Computed values

W substituting for Al at the Σ5 (210)[001] symmetric tilt grain boundary in CsCl-type NiAl, most stable site, one solute atom per 0.73 nm² | r²SCAN | distance from the W solute to the nearest Ni atom 2.50 Å | distance from the W solute to the nearest Al atom 2.81 Å | net Bader charge of the W solute -0.12 e | Voronoi polyhedral volume of the W solute atom 13.9 Å3